Calculated properties

Formula	Symmetry	Method	Result
Na2CePaSe4	P2/m	r²SCAN+rVV10	average volume per atom 26.6 Å³ per atom
K5AgBi2	R-3m	r²SCAN+rVV10	density of states effective mass for electrons 0.16 m₀; effective density of states for electrons at T = 300 K 1.6e+18 per cm³; splitting between the lowest and second-lowest conduction bands 1.86 eV; effective hole mass 2.3 m₀; density of states effective mass of holes 5.9 m₀; N_V (300 K) 3.6e+20 per cm³
Mn5Ru6Ga	Cmmm	r2SCAN	formation energy per atom -0.18 eV per atom
C15H16N2O4	P-1, triclinic	r²SCAN+rVV10 shifted to the HSE06 gap	refractive index at 589 nm in a direction 40° from the b axis 1.54; principal refractive index at 589 nm (axis inclined 34° to c) 1.91; refractive index at 589 nm in a direction 53° from the b axis 1.92
Cs2KIrI6	Fm-3m	r²SCAN+rVV10	V_zz at the Cs nucleus 0.00 ×10²¹ V/m²; V_zz at the K nucleus 0.00 ×10²¹ V/m²; V_zz at the Ir nucleus 0.00 ×10²¹ V/m²; V_zz at the I nucleus 58.7 ×10²¹ V/m²; η of the EFG at I 0.00; I quadrupolar coupling constant C_Q (absolute value) 977 MHz
LiGaMo2O8	P-1, triclinic	r2SCAN	Ga quadrupolar coupling constant C_Q (absolute value) 10.1 MHz; frequency of the uppermost Ga NQR line 5.45 MHz
C16H12FeO2Se	P-1	r²SCAN+rVV10	per-atom electron population of the occupied Fe(3d) states 6.8; barycentre of the filled part of the Fe 3d band referenced to the valence band edge E_v -2.57 eV; per-atom electron population of the occupied H(1s) states 0.7; barycentre of the filled part of the H 1s band referenced to the valence band edge E_v -6.75 eV; per-atom electron population of the occupied C(2p) states 2.8; barycentre of the filled part of the C 2p band referenced to the valence band edge E_v -5.56 eV
Na3Cr2MoO6	C2/m	r²SCAN+U shifted to the HSE06 gap	zero-frequency electronic refractive index 2.02; optical permittivity ε_opt 4.07; real refractive index (589 nm) 2.07; long-wavelength birefringence 0.170; birefringence at 589 nm 0.196; Abbe no. 26